Relaxed structures from a DFT study of CH3O adsorbed on Ir(111) precovered with 3.9 CO per nm²

They can include metastable forms and reference structures, such as a clean host or a free molecule. Learned potentials proposed many of the starting structures, and made any amorphous part.

A slab (C5H3Ir96O5), relaxed in rev-vdW-DF2 with the first 64 atoms held:
109
Lattice="10.9144 0 0 -5.4572 9.4522 0 0 0 27.5" pbc="T T F"
Ir 1.364 0.788 6
Ir 4.093 0.788 6
Ir 6.822 0.788 6
Ir 9.55 0.788 6
Ir 0 3.151 6
Ir 2.729 3.151 6
Ir 5.457 3.151 6
Ir 8.186 3.151 6
Ir -1.364 5.514 6
Ir 1.364 5.514 6
Ir 4.093 5.514 6
Ir 6.822 5.514 6
Ir -2.729 7.877 6
Ir 0 7.877 6
Ir 2.729 7.877 6
Ir 5.457 7.877 6
Ir 0 0 8.228
Ir 2.729 0 8.228
Ir 5.457 0 8.228
Ir 8.186 0 8.228
Ir -1.364 2.363 8.228
Ir 1.364 2.363 8.228
Ir 4.093 2.363 8.228
Ir 6.822 2.363 8.228
Ir -2.729 4.726 8.228
Ir 0 4.726 8.228
Ir 2.729 4.726 8.228
Ir 5.457 4.726 8.228
Ir -4.093 7.089 8.228
Ir -1.364 7.089 8.228
Ir 1.364 7.089 8.228
Ir 4.093 7.089 8.228
Ir 0 1.575 10.456
Ir 2.729 1.575 10.456
Ir 5.457 1.575 10.456
Ir 8.186 1.575 10.456
Ir -1.364 3.938 10.456
Ir 1.364 3.938 10.456
Ir 4.093 3.938 10.456
Ir 6.822 3.938 10.456
Ir -2.729 6.301 10.456
Ir 0 6.301 10.456
Ir 2.729 6.301 10.456
Ir 5.457 6.301 10.456
Ir -4.093 8.665 10.456
Ir -1.364 8.665 10.456
Ir 1.364 8.665 10.456
Ir 4.093 8.665 10.456
Ir 1.364 0.788 12.684
Ir 4.093 0.788 12.684
Ir 6.822 0.788 12.684
Ir 9.55 0.788 12.684
Ir 0 3.151 12.684
Ir 2.729 3.151 12.684
Ir 5.457 3.151 12.684
Ir 8.186 3.151 12.684
Ir -1.364 5.514 12.684
Ir 1.364 5.514 12.684
Ir 4.093 5.514 12.684
Ir 6.822 5.514 12.684
Ir -2.729 7.877 12.684
Ir 0 7.877 12.684
Ir 2.729 7.877 12.684
Ir 5.457 7.877 12.684
Ir 2.736 0.003 14.877
Ir 4.114 2.349 14.9
Ir 6.822 2.339 14.893
Ir -1.361 2.357 14.899
Ir 1.356 2.367 14.89
Ir -2.706 4.715 14.903
Ir -0.01 4.731 14.931
Ir 2.726 4.73 14.894
Ir 5.463 4.718 14.886
Ir -4.085 7.087 14.892
Ir -1.348 7.083 14.903
Ir 1.359 7.083 14.906
Ir 4.094 7.103 14.903
Ir -0.009 9.441 14.948
Ir 2.739 9.441 14.908
Ir 5.47 9.427 14.953
Ir 2.721 1.621 17.045
Ir -2.743 6.245 17.039
Ir 0.031 1.575 17.063
Ir 8.197 1.561 17.053
Ir 1.404 3.924 17.073
Ir 6.808 3.941 17.052
Ir 4.103 3.952 17.065
Ir 2.759 6.277 17.064
Ir 5.471 6.268 17.061
Ir -4.048 8.668 17.109
Ir -1.39 8.691 17.101
Ir 1.387 8.658 17.065
Ir 5.474 1.575 17.324
Ir -1.366 3.9 17.301
Ir 0.023 6.312 17.284
Ir 4.109 8.65 17.32
O -2.728 8.374 18.774
C -1.442 3.738 19.136
C 0.064 6.5 19.118
C 5.557 1.616 19.16
C 4.125 8.646 19.159
H 2.642 0.822 19.672
C -2.785 9.203 19.945
O 5.61 1.634 20.317
O -1.486 3.63 20.287
O 0.079 6.633 20.268
O 4.158 8.649 20.317
H -3.696 8.942 20.504
H -1.893 8.997 20.555

A slab (C5H3Ir96O5), relaxed in rev-vdW-DF2 with the first 64 atoms held:
109
Lattice="10.9144 0 0 -5.4572 9.4522 0 0 0 27.5" pbc="T T F"
Ir 1.364 0.788 6
Ir 4.093 0.788 6
Ir 6.822 0.788 6
Ir 9.55 0.788 6
Ir 0 3.151 6
Ir 2.729 3.151 6
Ir 5.457 3.151 6
Ir 8.186 3.151 6
Ir -1.364 5.514 6
Ir 1.364 5.514 6
Ir 4.093 5.514 6
Ir 6.822 5.514 6
Ir -2.729 7.877 6
Ir 0 7.877 6
Ir 2.729 7.877 6
Ir 5.457 7.877 6
Ir 0 0 8.228
Ir 2.729 0 8.228
Ir 5.457 0 8.228
Ir 8.186 0 8.228
Ir -1.364 2.363 8.228
Ir 1.364 2.363 8.228
Ir 4.093 2.363 8.228
Ir 6.822 2.363 8.228
Ir -2.729 4.726 8.228
Ir 0 4.726 8.228
Ir 2.729 4.726 8.228
Ir 5.457 4.726 8.228
Ir -4.093 7.089 8.228
Ir -1.364 7.089 8.228
Ir 1.364 7.089 8.228
Ir 4.093 7.089 8.228
Ir 0 1.575 10.456
Ir 2.729 1.575 10.456
Ir 5.457 1.575 10.456
Ir 8.186 1.575 10.456
Ir -1.364 3.938 10.456
Ir 1.364 3.938 10.456
Ir 4.093 3.938 10.456
Ir 6.822 3.938 10.456
Ir -2.729 6.301 10.456
Ir 0 6.301 10.456
Ir 2.729 6.301 10.456
Ir 5.457 6.301 10.456
Ir -4.093 8.665 10.456
Ir -1.364 8.665 10.456
Ir 1.364 8.665 10.456
Ir 4.093 8.665 10.456
Ir 1.364 0.788 12.684
Ir 4.093 0.788 12.684
Ir 6.822 0.788 12.684
Ir 9.55 0.788 12.684
Ir 0 3.151 12.684
Ir 2.729 3.151 12.684
Ir 5.457 3.151 12.684
Ir 8.186 3.151 12.684
Ir -1.364 5.514 12.684
Ir 1.364 5.514 12.684
Ir 4.093 5.514 12.684
Ir 6.822 5.514 12.684
Ir -2.729 7.877 12.684
Ir 0 7.877 12.684
Ir 2.729 7.877 12.684
Ir 5.457 7.877 12.684
Ir 0.005 0.01 14.901
Ir 2.743 0.003 14.904
Ir -1.342 2.375 14.94
Ir 1.365 2.359 14.909
Ir 4.089 2.369 14.9
Ir 6.821 2.361 14.889
Ir -2.705 4.716 14.92
Ir 0.009 4.718 14.912
Ir 2.738 4.728 14.924
Ir 5.44 4.716 14.905
Ir -1.353 7.101 14.9
Ir 1.372 7.079 14.894
Ir 4.083 7.074 14.905
Ir 6.815 7.085 14.892
Ir -0.01 9.441 14.903
Ir 2.741 9.45 14.882
Ir -2.738 6.311 17.048
Ir 2.744 1.573 17.058
Ir 5.491 1.561 17.053
Ir 8.169 1.554 17.063
Ir 1.372 3.937 17.062
Ir 6.829 3.933 17.066
Ir 0.007 6.294 17.053
Ir 5.488 6.31 17.062
Ir -4.088 8.633 17.061
Ir 1.389 8.681 17.058
Ir 4.098 8.664 17.055
Ir -1.387 3.941 17.173
Ir 0.02 1.552 17.291
Ir 4.124 3.91 17.308
Ir 2.727 6.325 17.312
Ir -1.355 8.656 17.31
C 0.114 1.492 19.134
C 4.21 3.75 19.142
O -1.341 4.103 19.142
C 2.627 6.463 19.148
C -1.339 8.652 19.153
H 7.53 4.092 19.58
H 8.379 2.537 19.847
C 8.496 3.639 19.913
O 0.173 1.445 20.287
O 4.277 3.643 20.292
O 2.564 6.552 20.299
O -1.327 8.649 20.309
H -2.233 3.926 20.962

A slab (C5H3Ir96O5), relaxed in rev-vdW-DF2 with the first 64 atoms held:
109
Lattice="10.9144 0 0 -5.4572 9.4522 0 0 0 27.5" pbc="T T F"
Ir 1.364 0.788 6
Ir 4.093 0.788 6
Ir 6.822 0.788 6
Ir 9.55 0.788 6
Ir 0 3.151 6
Ir 2.729 3.151 6
Ir 5.457 3.151 6
Ir 8.186 3.151 6
Ir -1.364 5.514 6
Ir 1.364 5.514 6
Ir 4.093 5.514 6
Ir 6.822 5.514 6
Ir -2.729 7.877 6
Ir 0 7.877 6
Ir 2.729 7.877 6
Ir 5.457 7.877 6
Ir 0 0 8.228
Ir 2.729 0 8.228
Ir 5.457 0 8.228
Ir 8.186 0 8.228
Ir -1.364 2.363 8.228
Ir 1.364 2.363 8.228
Ir 4.093 2.363 8.228
Ir 6.822 2.363 8.228
Ir -2.729 4.726 8.228
Ir 0 4.726 8.228
Ir 2.729 4.726 8.228
Ir 5.457 4.726 8.228
Ir -4.093 7.089 8.228
Ir -1.364 7.089 8.228
Ir 1.364 7.089 8.228
Ir 4.093 7.089 8.228
Ir 0 1.575 10.456
Ir 2.729 1.575 10.456
Ir 5.457 1.575 10.456
Ir 8.186 1.575 10.456
Ir -1.364 3.938 10.456
Ir 1.364 3.938 10.456
Ir 4.093 3.938 10.456
Ir 6.822 3.938 10.456
Ir -2.729 6.301 10.456
Ir 0 6.301 10.456
Ir 2.729 6.301 10.456
Ir 5.457 6.301 10.456
Ir -4.093 8.665 10.456
Ir -1.364 8.665 10.456
Ir 1.364 8.665 10.456
Ir 4.093 8.665 10.456
Ir 1.364 0.788 12.684
Ir 4.093 0.788 12.684
Ir 6.822 0.788 12.684
Ir 9.55 0.788 12.684
Ir 0 3.151 12.684
Ir 2.729 3.151 12.684
Ir 5.457 3.151 12.684
Ir 8.186 3.151 12.684
Ir -1.364 5.514 12.684
Ir 1.364 5.514 12.684
Ir 4.093 5.514 12.684
Ir 6.822 5.514 12.684
Ir -2.729 7.877 12.684
Ir 0 7.877 12.684
Ir 2.729 7.877 12.684
Ir 5.457 7.877 12.684
Ir 2.717 0 14.896
Ir 5.454 0.002 14.879
Ir 8.2 0 14.899
Ir -1.354 2.369 14.902
Ir 1.378 2.36 14.882
Ir 6.828 2.363 14.889
Ir -2.717 4.722 14.904
Ir -0.001 4.717 14.901
Ir 2.748 4.727 14.913
Ir 5.454 4.729 14.914
Ir -4.097 7.1 14.912
Ir -1.367 7.08 14.877
Ir 1.379 7.112 14.934
Ir 4.11 7.106 14.912
Ir 5.462 9.441 14.927
Ir 4.123 2.365 14.956
Ir 8.228 1.617 17.032
Ir -1.376 8.627 17.036
Ir 5.477 1.528 17.112
Ir 0.037 1.59 17.063
Ir 2.723 1.578 17.068
Ir 1.381 3.929 17.067
Ir 6.844 3.935 17.063
Ir -2.71 6.286 17.065
Ir 0.008 6.305 17.063
Ir 2.723 6.295 17.069
Ir 5.474 6.283 17.072
Ir 1.325 8.643 17.118
Ir -1.336 3.942 17.329
Ir 4.11 3.929 17.32
Ir -4.057 8.656 17.314
Ir 4.079 8.66 17.292
O 6.38 0.493 18.776
C -3.885 8.661 19.145
C 3.887 8.694 19.125
C -1.341 3.94 19.168
C 4.133 3.92 19.16
H -0.754 8.994 19.621
C 5.622 0.079 19.923
O -1.341 3.942 20.324
O 4.154 3.892 20.317
O -3.763 8.668 20.297
O 3.748 8.719 20.274
H 5.351 0.978 20.499
H 0.798 8.866 20.529

A slab (C5H3Ir96O5), relaxed in rev-vdW-DF2 with the first 64 atoms held:
109
Lattice="10.9144 0 0 -5.4572 9.4522 0 0 0 27.5" pbc="T T F"
Ir 1.364 0.788 6
Ir 4.093 0.788 6
Ir 6.822 0.788 6
Ir 9.55 0.788 6
Ir 0 3.151 6
Ir 2.729 3.151 6
Ir 5.457 3.151 6
Ir 8.186 3.151 6
Ir -1.364 5.514 6
Ir 1.364 5.514 6
Ir 4.093 5.514 6
Ir 6.822 5.514 6
Ir -2.729 7.877 6
Ir 0 7.877 6
Ir 2.729 7.877 6
Ir 5.457 7.877 6
Ir 0 0 8.228
Ir 2.729 0 8.228
Ir 5.457 0 8.228
Ir 8.186 0 8.228
Ir -1.364 2.363 8.228
Ir 1.364 2.363 8.228
Ir 4.093 2.363 8.228
Ir 6.822 2.363 8.228
Ir -2.729 4.726 8.228
Ir 0 4.726 8.228
Ir 2.729 4.726 8.228
Ir 5.457 4.726 8.228
Ir -4.093 7.089 8.228
Ir -1.364 7.089 8.228
Ir 1.364 7.089 8.228
Ir 4.093 7.089 8.228
Ir 0 1.575 10.456
Ir 2.729 1.575 10.456
Ir 5.457 1.575 10.456
Ir 8.186 1.575 10.456
Ir -1.364 3.938 10.456
Ir 1.364 3.938 10.456
Ir 4.093 3.938 10.456
Ir 6.822 3.938 10.456
Ir -2.729 6.301 10.456
Ir 0 6.301 10.456
Ir 2.729 6.301 10.456
Ir 5.457 6.301 10.456
Ir -4.093 8.665 10.456
Ir -1.364 8.665 10.456
Ir 1.364 8.665 10.456
Ir 4.093 8.665 10.456
Ir 1.364 0.788 12.684
Ir 4.093 0.788 12.684
Ir 6.822 0.788 12.684
Ir 9.55 0.788 12.684
Ir 0 3.151 12.684
Ir 2.729 3.151 12.684
Ir 5.457 3.151 12.684
Ir 8.186 3.151 12.684
Ir -1.364 5.514 12.684
Ir 1.364 5.514 12.684
Ir 4.093 5.514 12.684
Ir 6.822 5.514 12.684
Ir -2.729 7.877 12.684
Ir 0 7.877 12.684
Ir 2.729 7.877 12.684
Ir 5.457 7.877 12.684
Ir 2.744 0.001 14.927
Ir 8.188 0.013 14.909
Ir 4.091 2.347 14.912
Ir 9.539 2.347 14.907
Ir 1.374 2.373 14.944
Ir 6.824 2.351 14.912
Ir -0.001 4.717 14.879
Ir 2.745 4.718 14.874
Ir 5.464 4.733 14.908
Ir 8.184 4.726 14.882
Ir -4.091 7.088 14.905
Ir -1.341 7.089 14.945
Ir 1.371 7.1 14.878
Ir 4.092 7.072 14.949
Ir -5.441 9.448 14.88
Ir -0.012 9.448 14.906
Ir 0.004 1.559 17.067
Ir 5.476 1.578 17.069
Ir -1.382 3.934 17.059
Ir 1.363 3.923 17.066
Ir 4.125 3.929 17.056
Ir 6.842 3.934 17.07
Ir -2.713 6.272 17.063
Ir 0 6.282 17.076
Ir 2.756 6.313 17.075
Ir -4.112 8.668 17.071
Ir 1.388 8.675 17.059
Ir 4.116 8.668 17.067
Ir 2.731 1.589 17.32
Ir 8.206 1.569 17.328
Ir 5.485 6.299 17.33
Ir -1.337 8.636 17.312
O 1.357 5.508 18.602
C 2.659 1.746 19.149
C -1.242 8.483 19.143
C 8.195 1.564 19.166
C 5.493 6.279 19.167
C 1.314 5.502 20.041
O 8.191 1.56 20.324
O 2.602 1.868 20.3
O 5.481 6.266 20.325
O -1.168 8.361 20.293
H 0.406 4.972 20.362
H 2.211 4.984 20.412
H 1.297 6.543 20.396

A slab (C5H3Ir96O5), relaxed in rev-vdW-DF2 with the first 64 atoms held:
109
Lattice="10.9144 0 0 -5.4572 9.4522 0 0 0 27.5" pbc="T T F"
Ir 1.364 0.788 6
Ir 4.093 0.788 6
Ir 6.822 0.788 6
Ir 9.55 0.788 6
Ir 0 3.151 6
Ir 2.729 3.151 6
Ir 5.457 3.151 6
Ir 8.186 3.151 6
Ir -1.364 5.514 6
Ir 1.364 5.514 6
Ir 4.093 5.514 6
Ir 6.822 5.514 6
Ir -2.729 7.877 6
Ir 0 7.877 6
Ir 2.729 7.877 6
Ir 5.457 7.877 6
Ir 0 0 8.228
Ir 2.729 0 8.228
Ir 5.457 0 8.228
Ir 8.186 0 8.228
Ir -1.364 2.363 8.228
Ir 1.364 2.363 8.228
Ir 4.093 2.363 8.228
Ir 6.822 2.363 8.228
Ir -2.729 4.726 8.228
Ir 0 4.726 8.228
Ir 2.729 4.726 8.228
Ir 5.457 4.726 8.228
Ir -4.093 7.089 8.228
Ir -1.364 7.089 8.228
Ir 1.364 7.089 8.228
Ir 4.093 7.089 8.228
Ir 0 1.575 10.456
Ir 2.729 1.575 10.456
Ir 5.457 1.575 10.456
Ir 8.186 1.575 10.456
Ir -1.364 3.938 10.456
Ir 1.364 3.938 10.456
Ir 4.093 3.938 10.456
Ir 6.822 3.938 10.456
Ir -2.729 6.301 10.456
Ir 0 6.301 10.456
Ir 2.729 6.301 10.456
Ir 5.457 6.301 10.456
Ir -4.093 8.665 10.456
Ir -1.364 8.665 10.456
Ir 1.364 8.665 10.456
Ir 4.093 8.665 10.456
Ir 1.364 0.788 12.684
Ir 4.093 0.788 12.684
Ir 6.822 0.788 12.684
Ir 9.55 0.788 12.684
Ir 0 3.151 12.684
Ir 2.729 3.151 12.684
Ir 5.457 3.151 12.684
Ir 8.186 3.151 12.684
Ir -1.364 5.514 12.684
Ir 1.364 5.514 12.684
Ir 4.093 5.514 12.684
Ir 6.822 5.514 12.684
Ir -2.729 7.877 12.684
Ir 0 7.877 12.684
Ir 2.729 7.877 12.684
Ir 5.457 7.877 12.684
Ir 2.731 0.002 14.879
Ir 6.828 2.343 14.89
Ir 9.542 2.334 14.902
Ir 1.356 2.364 14.891
Ir 4.104 2.378 14.898
Ir -2.722 4.716 14.882
Ir 0.006 4.734 14.904
Ir 2.743 4.73 14.905
Ir 5.446 4.713 14.904
Ir -4.093 7.088 14.891
Ir -1.351 7.085 14.903
Ir 1.363 7.079 14.912
Ir 4.091 7.091 14.903
Ir -0.009 9.431 14.937
Ir 2.739 9.446 14.928
Ir 5.462 9.424 14.959
Ir 2.724 1.616 17.038
Ir -2.736 6.232 17.034
Ir 0.03 1.593 17.069
Ir 5.459 1.56 17.061
Ir -1.354 3.926 17.057
Ir 1.365 3.919 17.066
Ir 6.84 3.94 17.055
Ir 2.739 6.296 17.065
Ir 5.488 6.278 17.055
Ir -4.037 8.671 17.119
Ir -1.371 8.7 17.12
Ir 1.353 8.658 17.073
Ir 8.182 1.594 17.305
Ir 4.107 3.936 17.323
Ir 0.004 6.29 17.305
Ir 4.126 8.63 17.308
O -2.686 8.43 18.788
C 8.093 1.724 19.141
C -0.03 6.316 19.146
C 4.221 8.467 19.141
C 4.107 3.924 19.162
H 2.704 0.923 19.598
C -2.703 9.316 19.917
O 8.032 1.806 20.294
O 4.106 3.905 20.32
O -0.061 6.347 20.302
O 4.308 8.367 20.291
H -3.587 9.073 20.526
H -1.782 9.15 20.498

A slab (C4Ir96O4), relaxed in rev-vdW-DF2 with the first 64 atoms held:
104
Lattice="10.9144 0 0 -5.4572 9.4522 0 0 0 27.5" pbc="T T F"
Ir 1.364 0.788 6
Ir 4.093 0.788 6
Ir 6.822 0.788 6
Ir 9.55 0.788 6
Ir 0 3.151 6
Ir 2.729 3.151 6
Ir 5.457 3.151 6
Ir 8.186 3.151 6
Ir -1.364 5.514 6
Ir 1.364 5.514 6
Ir 4.093 5.514 6
Ir 6.822 5.514 6
Ir -2.729 7.877 6
Ir 0 7.877 6
Ir 2.729 7.877 6
Ir 5.457 7.877 6
Ir 0 0 8.228
Ir 2.729 0 8.228
Ir 5.457 0 8.228
Ir 8.186 0 8.228
Ir -1.364 2.363 8.228
Ir 1.364 2.363 8.228
Ir 4.093 2.363 8.228
Ir 6.822 2.363 8.228
Ir -2.729 4.726 8.228
Ir 0 4.726 8.228
Ir 2.729 4.726 8.228
Ir 5.457 4.726 8.228
Ir -4.093 7.089 8.228
Ir -1.364 7.089 8.228
Ir 1.364 7.089 8.228
Ir 4.093 7.089 8.228
Ir 0 1.575 10.456
Ir 2.729 1.575 10.456
Ir 5.457 1.575 10.456
Ir 8.186 1.575 10.456
Ir -1.364 3.938 10.456
Ir 1.364 3.938 10.456
Ir 4.093 3.938 10.456
Ir 6.822 3.938 10.456
Ir -2.729 6.301 10.456
Ir 0 6.301 10.456
Ir 2.729 6.301 10.456
Ir 5.457 6.301 10.456
Ir -4.093 8.665 10.456
Ir -1.364 8.665 10.456
Ir 1.364 8.665 10.456
Ir 4.093 8.665 10.456
Ir 1.364 0.788 12.684
Ir 4.093 0.788 12.684
Ir 6.822 0.788 12.684
Ir 9.55 0.788 12.684
Ir 0 3.151 12.684
Ir 2.729 3.151 12.684
Ir 5.457 3.151 12.684
Ir 8.186 3.151 12.684
Ir -1.364 5.514 12.684
Ir 1.364 5.514 12.684
Ir 4.093 5.514 12.684
Ir 6.822 5.514 12.684
Ir -2.729 7.877 12.684
Ir 0 7.877 12.684
Ir 2.729 7.877 12.684
Ir 5.457 7.877 12.684
Ir 5.456 0.004 14.898
Ir 8.206 0 14.901
Ir -1.355 2.366 14.911
Ir 1.365 2.352 14.888
Ir 4.094 2.376 14.908
Ir 6.83 2.365 14.887
Ir -2.72 4.722 14.909
Ir -0.007 4.712 14.909
Ir 2.744 4.721 14.91
Ir 5.452 4.728 14.916
Ir -4.096 7.099 14.914
Ir -1.369 7.08 14.883
Ir 1.376 7.077 14.892
Ir 4.109 7.102 14.911
Ir -2.736 9.447 14.903
Ir 5.46 9.439 14.929
Ir 5.479 1.549 17.067
Ir 0.028 1.583 17.066
Ir 2.735 1.576 17.066
Ir 8.168 1.58 17.064
Ir 1.38 3.924 17.068
Ir 6.836 3.921 17.064
Ir -2.705 6.292 17.065
Ir 0.011 6.312 17.065
Ir 2.715 6.296 17.062
Ir 5.475 6.284 17.069
Ir -1.323 8.653 17.061
Ir 1.349 8.653 17.063
Ir -1.347 3.929 17.314
Ir 4.106 3.926 17.308
Ir -4.045 8.654 17.302
Ir 4.071 8.655 17.297
C -3.873 8.656 19.139
C 3.908 8.669 19.137
C -1.35 3.926 19.157
C 4.113 3.929 19.152
O -1.35 3.922 20.312
O 4.117 3.929 20.308
O -3.759 8.659 20.289
O 3.803 8.679 20.288
